Q: What does DFT-r2SCAN give for MgRh4Zn2Sn (P4/mmm)?
A: The V_zz at the Sn nucleus is 1.39 ×10²¹ V/m² and the (V_xx − V_yy)/V_zz at the Sn site is 0.00.

Q: What does r²SCAN+SOC give for Ca3AlP3 (#64)?
A: The VB spin splitting is 0.00 meV, the coefficient α of the SOC-induced valence-band spin splitting is 0.00 eV Å, the CB spin splitting is 0.00 meV and the spin-splitting parameter α of the conduction band is 0.00 eV Å.

Task: estimate the DFT-HSE06 result for PbNiOsO6 (P312).
Answer: calculated direct gap E_g^dir 0.61 eV

Task: estimate the DFT-r2SCAN result for Ni5GeSb (#123).
Answer: worst-axis resistivity scaling figure of merit ρ_0 × λ 13.9 ×10⁻¹⁶ Ω m²

Task: estimate the r²SCAN+U+rVV10 result for KCuMnCl6 (C2).
Answer: hole effective mass along b 9.6 m0, hole effective mass at 2 degrees from the direction perpendicular to the bc plane 12 m0 and m* of holes at 2° from the c-axis 38 m0

Task: estimate the DFT-r2SCAN result for Ca4Pd2Au3 (#164).
Answer: interband ε_2 at 0.5 eV 90, interband ε_2 at 0.75 eV 41, interband ε_2 at 1 eV 32, interband ε_2 at 1.25 eV 26, interband ε_2 at 1.5 eV 26 and interband ε_2 at 2 eV 11

Q: What does DFT-r2SCAN give for Zr2RuAg (P4/mmm)?
A: The V_zz at the Zr nucleus is 0.29 ×10²¹ V/m², the (V_xx − V_yy)/V_zz at the Zr site is 0.00, the Zr quadrupolar coupling constant C_Q (absolute value) is 1.23 MHz, the highest nuclear quadrupole resonance frequency of zirconium is 0.369 MHz, the V_zz at the Ru nucleus is -0.61 ×10²¹ V/m² and the (V_xx − V_yy)/V_zz at the Ru site is 0.00.

Q: What does r²SCAN+rVV10 give for NaLi2VSe4 (I-42m)?
A: The mean atomic volume is 24.6 A^3/atom.

Q: What does r²SCAN+rVV10 give for C8H8Br2CdN2S2 (P-1)?
A: The conduction-band effective mass at 5° from the c axis is 2.0 m0, the m_n* at 9° to the bc-plane normal is 5.2 m0 and the electron effective mass at 18° from the normal to the ac plane is 12 m0.

Q: What does r²SCAN+U+rVV10 give for K2Mn3Cl8 (#166)?
A: The mean atomic volume is 26.7 A^3/atom.

Q: What does DFT-r2SCAN give for TiW (#11)?
A: The Re ε_r at 633 nm wavelength is -1.9 and the imaginary part of the dielectric function at 633 nm is 18.

Q: What does DFT-r2SCAN give for Sr2AgAu7 (#115)?
A: The Au–Au nearest-neighbor distance is 2.66 angstrom, the Ag–Au nearest-neighbor distance is 2.80 angstrom and the Sr–Au nearest-neighbor distance is 3.24 angstrom.